First-principles data

hydrogenated amorphous silicon (a-Si:H) containing 10% hydrogen (H12Si108 supercell), reaction Si-H + CH3OH → Si-OCH3 + H2 of one molecule with one Si-H bond, attack on Si at one representative 1.5 Å bond, its nearest-neighbour distances being 1.50 Å to H and 2.33, 2.35 and 2.48 Å to Si, with the outgoing H attached to 1 Si | PBE0-D3(BJ) on r2SCAN+rVV10 geometries (remark: not checked against measurements; a learned potential made the glass; some cells of the glass have a lower form) | relative energy ΔE of the reactant complex (free gas + empty glass = 0) -0.24 eV
organosilicate glass (SiCOH) with one methyl group to each Si (modelled as Si22C22O33H66), reaction Si-CH3 + CH3OH → Si-OCH3 + CH4 of one molecule with one Si-CH3 bond, at one 1.85 Å bond picked for a low transition state, with the attacked Si bonded to 2 O and 2 C, and the leaving C to 3 H and 1 Si at angles of 111°, 111° and 112° to the bond | r2SCAN on r2SCAN+rVV10 geometries (remark: not checked against measurements; the glass is a bond-switching model) | relative energy ΔE of the reactant complex (free gas + empty glass = 0) -0.06 eV
hydrogenated amorphous silicon carbide (SiC:H) with 42% H (modelled as Si40C44H60), reaction Si-C + H2S → Si-SH + H-C of one molecule with one Si-C bond, at one 1.86 Å bond picked as typical, with the attacked Si bonded to 1 H and 3 C, and the leaving C to 4 Si at angles of 95°, 104° and 109° to the bond | r2SCAN on r2SCAN+rVV10 geometries (remark: not checked against measurements; the glass is a bond-switching model) | relative energy ΔE of the reactant complex (free gas + empty glass = 0) 0.84 eV
a-GeS2, reaction Ge-S + HCl → Ge-Cl + H-S of one molecule with one Ge-S bond, one scissile bond of 2.35 Å selected for a low-lying transition state, with 2 S around the target Ge and 2 Ge around the leaving S, whose other bond is at 83° to it | rev-vdW-DF2 on r2SCAN+rVV10 geometries (remark: not checked against measurements; a learned potential made the glass) | relative energy ΔE of the reactant complex (free gas + empty glass = 0) -0.14 eV